Computed values

| Compound | Symmetry | expt. | Functional | Remark | Result |
|---|---|---|---|---|---|
| monoclinic Zn3(AsO4)2·8H2O | C2/m, No. 12 | density = 3.33 g/cm³ (monoclinic, 298 K) | r2SCAN+rVV10 | - | shear modulus 28.8 GPa; modulus of elasticity in tension 72.7 GPa; transverse contraction ratio 0.26; calculated density 3.39 g/cm³; bulk modulus 46.9 GPa; Ranganathan–Ostoja-Starzewski anisotropy index 0.61 |
| monoclinic SbClF3 | Pm, No. 6 | - | r2SCAN+rVV10 | - | m*_DOS (electrons) 1.2 m_e; Nc at 300 K 3.2e+19 cm⁻³; splitting between the lowest and second-lowest conduction bands 2.23 eV; valence-band hole effective mass 1.5 m_e; hole density-of-states effective mass 3.2 m_e; effective density of states in the valence band at 300 K 1.4e+20 cm⁻³ |
| orthorhombic La3Pd2Ge3 | Cmcm, No. 63 | - | r2SCAN | - | L* (CIELAB colour) 72; CIELAB red-green coordinate a* 1; b* 2; CIE 1976 a,b chroma 3 |
| LiRuO2 | Pnnm | - | r2SCAN | metallic, and in good metals electrons carry most of the heat | ratio of bulk to shear moduli (K/G) 1.82; vl 7.41 km s⁻¹; vt 4.18 km s⁻¹; average sound velocity 4.65 km s⁻¹; ΘD 673 K; κ_min 2.1 W m⁻¹ K⁻¹ |
| monoclinic Ba2Pt3NbO12 | C2, No. 5 | - | r2SCAN | - | V/N 14.5 Å3/atom |
| VMoSi | P-62m | - | r2SCAN | - | maximum ρλ over the transport axes 41.1 ×10⁻¹⁶ Ω m² |
| La5Rh2Bi | I4/mcm | - | r2SCAN | - | mean Bader effective charge QB of La 1.11 e; mean Bader effective charge QB of Rh -1.90 e; mean Bader effective charge QB of Bi -1.73 e |
| C8H7NO2S | P21/c | - | r2SCAN+rVV10 | - | occupation n_2p per C atom 2.9; centroid of the occupied C 2p PDOS (E_VBM = 0) -3.77 eV; occupation n_1s per H atom 0.7; centroid of the occupied H 1s PDOS (E_VBM = 0) -4.62 eV; occupation n_2p per O atom 4.7; centroid of the occupied O 2p PDOS (E_VBM = 0) -3.22 eV |
| PbYCuSe3 | Cmcm | - | r2SCAN | - | mean Bader effective charge QB of Pb 1.07 e; mean Bader effective charge QB of Y 1.93 e; mean Bader effective charge QB of Cu 0.29 e; mean Bader effective charge QB of Se -1.10 e |
| CsRb2AgS2 | Pnnm | - | r2SCAN+rVV10 | - | energy offset between the first and second valence bands 0.00 eV |
| monoclinic Ti2TaNb8 | C2/m, No. 12 | - | r2SCAN | - | single-crystal elastic constant C11 191 GPa; single-crystal elastic constant C12 133 GPa; single-crystal elastic constant C13 167 GPa; single-crystal elastic constant C22 195 GPa; single-crystal elastic constant C23 148 GPa; single-crystal elastic constant C33 171 GPa |
| tetragonal Rb2CuHgCl6 | I4/mmm, No. 139 | - | r2SCAN+rVV10 | - | m*_DOS (electrons) 3.3 m_e; Nc at 300 K 1.5e+20 cm⁻³; ΔE to next CB (same spin) 1.62 eV; valence-band hole effective mass 1.4 m_e; hole density-of-states effective mass 2.1 m_e; effective density of states in the valence band at 300 K 7.8e+19 cm⁻³ |
| tetragonal WPd12Zn3 | P4/mmm, No. 123 | - | r2SCAN | - | volume-normalised absorption cross-section of a small spherical particle in water over 400–700 nm 13 μm²/μm³; volume-normalised absorption cross-section of a small spherical particle in water over 700–1350 nm 3.3 μm²/μm³ |
| Y4Ge2C | Cmce | - | r2SCAN | - | volume-normalised absorption cross-section of a small spherical particle in water over 400–700 nm 15 μm²/μm³; volume-normalised absorption cross-section of a small spherical particle in water over 700–1350 nm 4.9 μm²/μm³ |
| rhombohedral SrCd3(CO3)4 | R32, No. 155 | - | r2SCAN shifted to the HSE06 gap | - | direct optical absorption onset E_onset at 1 μm⁻¹ 6.05 eV; calculated onset–gap separation (E_onset − E_gap) 0.98 eV; direct optical absorption onset E_onset at 10 μm⁻¹ 6.92 eV; direct absorption coefficient at 589 nm 0.00 per μm; ideal PCE at 0.5 μm absorber thickness (direct transitions only) 0.0 % |
| monoclinic C10H17N3O4 | P2_1, No. 4 | - | r2SCAN+rVV10 | - | dNN(H–O) 0.98 Å; dNN(H–N) 1.02 Å; dNN(C–H) 1.08 Å; dNN(C–O) 1.24 Å; dNN(C–N) 1.33 Å |
| monoclinic CeBrCl3 | C2/m, No. 12 | - | r2SCAN+rVV10 | - | calculated smallest valence-to-conduction band separation at the same k-point 0.84 eV |
| triclinic K2Co2PaO6 | P1, No. 1 | - | r2SCAN+U shifted to the HSE06 gap | - | static refractive index n(0) 1.94; clamped-ion dielectric permittivity ε(∞) 3.78; refractive index at 589 nm 2.03; Δn (long-wavelength limit) 0.167; Δn at 589 nm 0.211; direct optical absorption onset E_onset at 1 μm⁻¹ 2.92 eV |
| tetragonal TiNb2Al2 | P4/mbm, No. 127 | - | r2SCAN | - | absorptive part ε2 of the interband dielectric function averaged from 800 to 2500 nm 25 |
| orthorhombic Ca2MnS3 | Pnma, No. 62 | - | r2SCAN shifted to the HSE06 gap | - | static refractive index n(0) 2.27; clamped-ion dielectric permittivity ε(∞) 5.15; refractive index at 589 nm 2.38; Δn (long-wavelength limit) 0.019; Δn at 589 nm 0.027; Abbe number (νd) 15 |
| rhombohedral ThPuCl6 | R-3, No. 148 | - | r2SCAN+rVV10 | - | dNN(Th–Cl) 2.70 Å; dNN(Pu–Cl) 2.83 Å |
| monoclinic Be2GeCl6 | C2/c, No. 15 | - | r2SCAN | - | electron effective mass 1.40 m_e |
| triclinic Ti11O18 | P1, No. 1 | - | r2SCAN+U | - | electron effective mass 3.20 m_e |
| LiSn | P2/m | band gap = 0 eV (metallic, no gap) | r2SCAN | - | calculated band gap in the presence of spin-orbit coupling 0.00 eV |
| hexagonal LaNi5In | P6_3/mmc, No. 194 | - | r2SCAN | - | electric field gradient Vzz at In -2.75 ×10²¹ V/m²; EFG asymmetry parameter η at the In site 0.00; magnitude of e²qQ/h at the In site 51.4 MHz; highest In NQR frequency 8.57 MHz |
| orthorhombic C10H10F6N2Ti | Ibam, No. 72 | - | r2SCAN+rVV10 | - | energy above the ground-state hull 176 meV per atom; atomisation energy per atom 5.07 eV atom⁻¹; calculated density 2.00 g/cm³ |
| trigonal Rb3PuV2O8 | P-3m1, No. 164 | - | r2SCAN+U | - | V/N 18.1 Å3/atom |
| tetragonal Ba2CaPd3Bi4 | P-4m2, No. 115 | - | r2SCAN+rVV10 | - | shear modulus 20.3 GPa; modulus of elasticity in tension 54.6 GPa; transverse contraction ratio 0.34; calculated density 8.65 g/cm³; bulk modulus 58.3 GPa; Ranganathan–Ostoja-Starzewski anisotropy index 0.20 |
| tetragonal Mg5Sn4Bi | P4/mmm, No. 123 | - | r2SCAN | - | reflectance at a wavelength of 450 nm 67 %; reflectance at a wavelength of 550 nm 69 %; reflectance at a wavelength of 633 nm 76 %; reflectance at a wavelength of 650 nm 77 % |
| Tl2PaWO6 | Fm-3m | - | HSE06 | - | calculated band gap in one spin channel 2.79 eV |
| triclinic C11H8Cl2N2OS | P-1, No. 2 | - | r2SCAN+rVV10 | - | mean Bader effective charge QB of C 0.26 e; mean Bader effective charge QB of H 0.14 e; mean Bader effective charge QB of O -1.22 e; mean Bader effective charge QB of N -1.33 e; mean Bader effective charge QB of S 0.39 e; mean Bader effective charge QB of Cl -0.24 e |
| tetragonal Gd2Cu2O2TeSe | P4mm, No. 99 | - | r2SCAN shifted to the HSE06 gap | - | static refractive index n(0) 2.75; clamped-ion dielectric permittivity ε(∞) 7.56; refractive index at 589 nm 3.06; Δn (long-wavelength limit) 0.059; Δn at 589 nm 0.144; direct optical absorption onset E_onset at 1 μm⁻¹ 2.24 eV |